First-principles data

CdZn2C3N6 (C2/m, No. 12)
functional: DFT-PBEsol
static dielectric constant: 16.1

Mg2Ba2P2O (I4/mmm, No. 139)
functional: DFT-HSE06
elastic constant C13: 17.51 GPa
elastic constant C33: 58.33 GPa
elastic constant C44: 24.29 GPa
Poisson's ratio (Hill average): 0.194
longitudinal speed of sound in a polycrystal: 4.638 km/s
transverse speed of sound in a polycrystal: 2.857 km/s

Ru2CaGeAs (I4mm, No. 107), (100) biaxial strain, ε = +0.5%
functional: DFT-HSE06
volume: 17.9 Å³/atom

Zn3Sr (R-3m, No. 166)
functional: DFT-PBEsol
volume: 21.9 Å³/atom